Calculated properties

With PET-OMat-S (machine-learned potential), we obtain for a La substitutional on Y in rock-salt yttrium monophosphide (1 in 16) an energy of substitution of 0.34 eV. With DFT-LDA, we obtain for Zr substituting for Hf (site 1 of 3) in Hf3TaNb2N6 (P3m1) (1 in 12) (remark: doubtful) an energy of substitution of 0.02 eV. Calculations on a H substitutional on O in tungstic oxide (WO3) (Pm-3m) (1 in 24) with DFT (PBE) (remark: doubtful: it includes the strain energy of another functional's geometry) yield an energy of substitution of 2.45 eV. With DFT (PBE), we obtain for a Cd substitutional on Zn (site 1 of 4) in Hg2Zn2S3Se (P3m1) (1 in 12) an energy of substitution of 0.06 eV. Calculations on a Pb substitutional on In in InGa2PAs2 (P3m1) (1 in 4) with DFT (PBE) yield an energy of substitution of 1.24 eV. With DFT (PBEsol), we obtain for a vanadium substitutional on Ti (site 2 of 2) in HfTi2TaSi8 (Pm) (1 in 4) an energy of substitution of 1.09 eV. With SevenNet-0 (machine-learned potential), we obtain for a Si substitutional on Hf (site 2 of 2) in Hf3ZrO8 (Pmm2) (1 in 6) an energy of substitution of 2.85 eV. With PET-OMAD-S (machine-learned potential), we obtain for a P substitutional on Sb (next to 1 Cd and 3 Sn) in CdSnSb2 (R3m) (1 in 14) an energy of substitution of 0.28 eV.